Computed values

## AlNi6Zr (P4/mmm)
vdW-DF-cx results
N(E) within ~0.2 eV of EF: 0.749 states/eV per atom

## MgCa3O4 (Cmmm), [001] axis strained by +1.6%, remaining dimensions unchanged
r2SCAN+D3(BJ) results
remark: without LO-TO splitting
highest phonon wavenumber at q = 0 (without LO–TO splitting): 535 cm⁻¹

## Ga2Ca (P6_3/mmc)
DFT-PBEsol results
c-axis resistivity–mean free path product: 94.75 10⁻¹⁶ Ω m²

## LaCaSe2 (R-3m)
DFT-PBEsol results
calculated bandgap: 0.00 eV

## Sr2CuInO3Se (P4/nmm)
DFT-r2SCAN results
remark: without LO-TO splitting
highest phonon wavenumber at q = 0 (without LO–TO splitting): 631 cm⁻¹

## Mo2IrRh (Pmm2)
PET-OMat-S (machine-learned potential) results
mean atomic volume: 14.8 Å³/atom

## Ta2TiN (P4/nmm)
SCAN results
formation enthalpy: -0.89 eV per atom

## Ga2S2Se (Imm2)
DFT-PBEsol results
Debye temperature derived from elastic moduli: 271.7 K

## W2TaTi (Pmmm)
DFT (LDA) results
mean atomic volume: 15.7 Å³/atom

## SnGeSSe3 (P3m1)
PET-OMat-S+D3(BJ) (machine-learned potential) results
frequency of the lowest Γ-point optical mode (negative values denote imaginary frequencies): 27.09 cm⁻¹

## Ag2MgSiS4 (I-4)
WC results
mean atomic volume: 21.5 Å³/atom

## SnSi5Ge4 (Imm2)
r2SCAN-L results
remark: doubtful: it includes the strain energy of another functional's geometry
formation enthalpy: 0.06 eV per atom

## Rb2CsRhF6 (Fm-3m)
DFT-r2SCAN results
calculated bandgap: 2.87 eV

## bismuthinite (Bi2S3) (Pnma), +1.5% (100) biaxial strain
rVV10 results
E_strain: 2.767 meV per atom
average in-plane stress (σxx + σyy)/2 (tensile > 0): 1.108 GPa

## GaFe7 (I4/mmm), ε_biax = +3% in the (110) plane, all other strains zero
DFT-r2SCAN results
N(E) within ~0.2 eV of EF: 0.606 states/eV per atom
DOS spin polarization near EF: -45.61 %
largest single-site spin moment (m_max): 2.810 μB
E_strain: 21.02 meV per atom
average in-plane stress (σxx + σyy)/2 (tensile > 0): 8.730 GPa

## CdPb4S3Se2 (I4mm), +1.5% (110) biaxial strain
DFT-r2SCAN results
E_strain: 4.347 meV per atom
average in-plane stress (σxx + σyy)/2 (tensile > 0): 1.629 GPa